Formula	Symmetry	Method	Result
LiGdOS	P4/nmm	r2SCAN	closest Gd–O contact distance 2.26 angstrom; closest Li–S contact distance 2.42 angstrom
orthorhombic GaCo₂YSr₂O₇	Ima2	r2SCAN+U	closest Ga–O contact distance 1.83 angstrom; closest Co–O contact distance 1.98 angstrom; closest Y–O contact distance 2.28 angstrom; closest Sr–O contact distance 2.46 angstrom
hexagonal Ca₂TeS	P6₃/mmc	r2SCAN+rVV10	closest Ca–S contact distance 2.90 angstrom; closest Ca–Te contact distance 3.13 angstrom
monoclinic Pd₂Y₆S	P2₁/c	r2SCAN	closest Y–S contact distance 2.70 angstrom; closest Y–Pd contact distance 2.84 angstrom
monoclinic InHgCuTe₃	Cm	r2SCAN+rVV10	closest Cu–Te contact distance 2.56 angstrom; closest In–Te contact distance 2.78 angstrom; closest Hg–Te contact distance 2.79 angstrom
orthorhombic Cu₄LaSr₂O₈	Cmmm	r2SCAN	closest Cu–O contact distance 1.80 angstrom; closest La–O contact distance 2.50 angstrom; closest Sr–O contact distance 2.73 angstrom
orthorhombic TcSrO₃	Imma	r2SCAN	closest Tc–O contact distance 1.99 angstrom; closest Sr–O contact distance 2.53 angstrom
orthorhombic CoZrY₂	Pnma	r2SCAN	closest Zr–Co contact distance 2.42 angstrom; closest Y–Co contact distance 2.80 angstrom
orthorhombic Gd₃Si₂O₈Br	Ima2	r2SCAN	closest Si–O contact distance 1.61 angstrom; closest Gd–O contact distance 2.25 angstrom; closest Gd–Br contact distance 2.91 angstrom
hexagonal BiNa₄K₂Sb	P6̄m2	r2SCAN+rVV10	closest Na–Sb contact distance 3.09 angstrom; closest Na–Bi contact distance 3.13 angstrom; closest K–Bi contact distance 3.36 angstrom; closest K–Sb contact distance 3.36 angstrom
orthorhombic Mo₆NbHf	Amm2	r2SCAN	closest Mo–Mo contact distance 2.74 angstrom; closest Nb–Mo contact distance 2.75 angstrom; closest Hf–Mo contact distance 2.76 angstrom
tetragonal NiUP₂	I4/mmm	r2SCAN	closest Ni–P contact distance 2.29 angstrom; closest P–P contact distance 2.62 angstrom; closest U–P contact distance 2.84 angstrom
VCo2Zn	Fm-3m	r2SCAN	closest Co–Zn contact distance 2.47 angstrom; closest V–Co contact distance 2.47 angstrom
hexagonal GaLa₃	P6₃/mmc	r2SCAN	closest La–Ga contact distance 3.25 angstrom; closest La–La contact distance 3.25 angstrom
orthorhombic InZnCo₂	Pmmm	r2SCAN	closest Co–Zn contact distance 2.58 angstrom; closest Co–In contact distance 2.73 angstrom
monoclinic Fe₂Na₃Cl₈	C2/m	r2SCAN+U+rVV10	closest Fe–Cl contact distance 2.25 angstrom; closest Na–Cl contact distance 2.75 angstrom
V4GeC2S	P-6m2	r2SCAN	closest V–C contact distance 2.03 angstrom; closest V–S contact distance 2.41 angstrom; closest V–Ge contact distance 2.63 angstrom
monoclinic VAlCl₆	C2/c	r2SCAN+U+rVV10	closest Al–Cl contact distance 2.32 angstrom; closest V–Cl contact distance 2.36 angstrom
tetragonal RuNb₈	I4/mmm	r2SCAN	closest Nb–Ru contact distance 2.78 angstrom; closest Nb–Nb contact distance 2.81 angstrom
triclinic C₈H₇N₅O₂	P1̄	r2SCAN+rVV10	closest C–H contact distance 1.08 angstrom; closest O–N contact distance 1.23 angstrom; closest N–N contact distance 1.31 angstrom; closest C–N contact distance 1.34 angstrom; closest C–C contact distance 1.38 angstrom
tetragonal InCe₂Ge₂	P4/mbm	r2SCAN	closest Ge–Ge contact distance 2.50 angstrom; closest In–Ge contact distance 3.04 angstrom; closest Ce–Ge contact distance 3.07 angstrom
tetragonal MnV₂	I4/mmm	r2SCAN	closest V–Mn contact distance 2.50 angstrom
monoclinic Fe₂La₂Ge₂C	C2/m	r2SCAN	closest Fe–C contact distance 1.82 angstrom; closest Fe–Ge contact distance 2.41 angstrom; closest La–C contact distance 2.75 angstrom
low-temperature Ag₇PS₆ argyrodite	-	r2SCAN	closest P–S contact distance 2.06 angstrom; closest Ag–S contact distance 2.40 angstrom
LiAgMnI4	I-4	r2SCAN+U+rVV10	closest Li–I contact distance 2.73 angstrom; closest Mn–I contact distance 2.73 angstrom; closest Ag–I contact distance 2.83 angstrom
trigonal Cr₂MnBaO₈	P3̄m1	r2SCAN+U	closest Cr–O contact distance 1.63 angstrom; closest Mn–O contact distance 2.10 angstrom; closest Ba–O contact distance 2.80 angstrom
LaOsRhB2	F222	r2SCAN	closest Os–B contact distance 2.07 angstrom; closest Rh–B contact distance 2.14 angstrom; closest La–B contact distance 2.91 angstrom; closest La–Rh contact distance 3.06 angstrom
orthorhombic AuPt₂Ca₂	Immm	r2SCAN	closest Pt–Pt contact distance 2.61 angstrom; closest Pt–Au contact distance 2.72 angstrom; closest Ca–Pt contact distance 2.94 angstrom
monoclinic AuCs₄I₂Cl	P2/m	r2SCAN+rVV10	closest Cs–Cl contact distance 3.52 angstrom; closest Cs–Au contact distance 3.58 angstrom; closest Cs–I contact distance 3.77 angstrom
monoclinic Au₆Ge₂Bi	C2/m	r2SCAN	closest Au–Ge contact distance 2.58 angstrom; closest Au–Bi contact distance 2.96 angstrom
Ge2B2O5	P1	r2SCAN	closest B–O contact distance 1.36 angstrom; closest Ge–O contact distance 1.88 angstrom
Lu2CuB4O10	P21/c	r2SCAN	closest B–O contact distance 1.41 angstrom; closest Cu–O contact distance 1.93 angstrom; closest Lu–O contact distance 2.17 angstrom